monoclinic HfO<sub>2</sub> (P2<sub>1</sub>/c), Lu–Nb defect pair (LuHf–NbHf), charge 0
functional: r2SCAN
remark: such values missed their lab check
O 1s binding energy shift relative to defect-free bulk in the initial-state approximation (single atom 4.1 Å from the defect centre): -0.13 eV

monoclinic Ga<sub>2</sub>O<sub>3</sub>, Be–Cl defect pair (BeGa–ClO), charge +2, on the O site with 3 Ga at 1.84 to 1.94 Å and the Ga site with 4 O at 1.84 to 1.87 Å
functional: r2SCAN
remark: such values missed their lab check; the ground state's spin is unsure
O 1s binding energy shift relative to defect-free bulk in the initial-state approximation (single atom 1.9 Å from the defect centre): 0.25 eV
O 1s binding energy shift relative to defect-free bulk in the initial-state approximation (single atom 2.0 Å from the defect centre): 0.12 eV
O 1s binding energy shift relative to defect-free bulk in the initial-state approximation (single atom 2.1 Å from the defect centre): 0.24 eV
O 1s binding energy shift relative to defect-free bulk in the initial-state approximation (single atom 2.3 Å from the defect centre): 3.62 eV
O 1s binding energy shift relative to defect-free bulk in the initial-state approximation (single atom 3.0 Å from the defect centre): 0.58 eV
O 1s binding energy shift relative to defect-free bulk in the initial-state approximation (single atom 3.3 Å from the defect centre): 0.61 eV